Computed values

[DFT-LDA] Ti₉Al₃C₂N [P3̄m1, no. 164], -3.6% biaxial strain in (101̄0), no Poisson relaxation: density of electronic states g(E) within roughly 0.4 eV on either side of the Fermi level = 0.699 states/eV per atom
[BLYP] LuBiO₄ [I4₁/a, no. 88] (remark: doubtful: it includes the strain energy of another functional's geometry): formation energy = -1.88 eV per atom
[r²SCAN+rVV10] Ga₃Te₂Se₂ [C2/m, no. 12]: formation energy = -0.35 eV per atom
[DFT (PBEsol)] HfTi₃Si₂C₆ [P3m1, no. 156]: average volume per atom = 12.4 Å³ per atom